Σ9 (221)[1-10] symmetric tilt grain boundary in L12 Al3Sc
functional: r²SCAN
remark: not checked against measurements
interfacial energy of the grain boundary: 0.931 J/m²
excess volume per unit interface area: 0.35 Å

t-KNbO3(001) (space group P4mm) between TiC(001) electrodes in short circuit, 16 cation planes thick, ending in NbO2 below and KO above, rock-salt TiC strained to fit the film, abrupt single-domain model, polarized toward the top interface
functional: RPBE on r2SCAN+rVV10 geometries
remark: the same calculation in HSE06 missed its lab check; the electrode is strained by up to 8.1%; sensitive to the k-mesh; carriers spilled into the film in r2SCAN+rVV10, so barriers and fields reflect a pinned band edge, not the interface
electron injection barrier at the electrode from which the polarization points away: 0.05 eV
conduction-band offset from the electrode Fermi level (P toward the interface): -0.52 eV
depth of the valence-band maximum below the electrode Fermi level (P away from the interface): 1.59 eV
hole Schottky barrier height with polarization pointing toward the interface: 2.16 eV

bare, unpassivated (110) RuAl, surface Ru atom (bonded to 6 Al and 4 Ru, and to Al of the adsorbate; level with the adsorbate-free surface's top heavy atom) beside reacted AlCl3 (split into AlCl2 (on Ru) and Cl (on Al and Ru)), θ = 1.00 nm⁻²
functional: PBEsol ΔSCF on r2SCAN+rVV10 geometries
remark: its lab check passed, but had no case like this; other products may be lower
XPS chemical shift of Ru 3d5/2 from the substrate component: 0.04 eV

the aqueous cleavage of the Si-H bond of SiH(SiH3)2-H (a cluster model of silicon) by water, no further explicit waters, etchant at 1 mol/L, direct path with no adduct
functional: ωB97M-V/SMD//B3LYP-D4
remark: this method missed its lab check; the change with temperature is unreliable
activation free energy at 80 °C (largest rise from the reactants or any earlier minimum): 184.7 kJ mol⁻¹
base-10 logarithm of the per-bond Eyring rate (s⁻¹) in neat water at 80 °C: -14.5
activation free energy at 160 °C (largest rise from the reactants or any earlier minimum): 192.0 kJ mol⁻¹
base-10 logarithm of the per-bond Eyring rate (s⁻¹) in neat water at 160 °C: -10.2

wurtzite Al0.67Sc0.33N co-doped with Mg (8.33% of cation sites) and Si (8.33% of cation sites), zero stress, one Al24Sc16Si4Mg4N48 special quasirandom structure (SQS)
functional: HSE
remark: the same calculation in r2SCAN+rVV10 missed its lab check
electromechanical coupling coefficient k_t²: 23.0 %

Cl loss from SiCl2N(C(CH3)(NCH(CH3)2))(CH(CH3)2)* to give SiClN(C(CH3)(NCH(CH3)2))(CH(CH3)2)* + Cl* on CoSi2(110) (Co/Si-terminated)
functional: harmonic transition-state theory on rev-vdW-DF2
remark: this method missed its lab check on barriers; the saddle has no imaginary mode on a rigid slab
log10 of the forward rate constant in s⁻¹ at 200 °C: 10.2
log10 of the forward rate constant in s⁻¹ at 300 °C: 10.7
log10 of the forward rate constant in s⁻¹ at 400 °C: 11.1
lg(k_rev/s⁻¹) at 300 °C, site-normalised, unit coverages: 8.1

Mn substituting for Si at the coincidence interface of C54 TiSi2(001) with Si-terminated 3C-SiC(111), substituting on the most open Si site, one solute atom per 0.59 nm², matched at 3:7 surface cells, rotated by 10.7°, SiC strained by 1.6% and 1%, with a the shortest axis and c the longest
functional: r²SCAN
remark: not checked against measurements; an idealized interface, with no sites tried inside the SiC
energy of the segregated solute minus that of the solute on a substitutional site in bulk TiSi2: -2.18 eV

MoC (No. 187), Co_C
functional: r²SCAN
remark: not checked against measurements
Co impurity formation energy, referenced to bulk Co and diamond: 5.18 eV